First-principles data

When the TlAlPo2(101) surface (I4/mcm) (8.1 Å thin film) is calculated with HSE12, the ionization potential (IP) is 5.1 eV.
When the LaO2(010) surface (Immm) (13.2 Å thin film) is calculated with r2SCAN+rVV10, the ionization potential (IP) is 5.0 eV.
We ran r²SCAN on the (010) surface of Hg3S2Te (Cc) (6.5 Å film) and found that its ionization potential (IP) is 5.5 eV.
When the BaLa2SnO6(001) surface (P2_1/c) (17.4 Å thin film) is calculated with HSE06, the ionization potential (IP) is 4.7 eV.